Simulation summary

a-SiO₂ terminated by OH at an areal density of 4.1 nm⁻², band of the Si-C stretch of CH3 bonded to Si (mixed with the skeletal bend at Si bonded to C, two N and O; one mode per cell) at the reacting site after the step O-H* + SiMe2(NMe2)2 → O-SiMe(NMe2)2* + CH4, 1.5 nm² cell / rev-vdW-DF2 (remark: not checked against measurements; one small patch, and a learned potential made the glass; the product may have lower forms) / infrared intensity I⊥ (per cell, field perpendicular to the surface plane): 18 km/mol
a-InGaZnO₄ (cooled at 270 K/ps) with interstitial H, 168-atom sample no. 6, Fermi level at the conduction band minimum, against ½H2 / HISS (remark: a learned potential made the glass; not checked against measurements) / defect formation energy at the lowest-energy site, q = +1: -0.94 eV / minimum E_form over sites (q = -1, non-hydride structures omitted at q = -1): 0.26 eV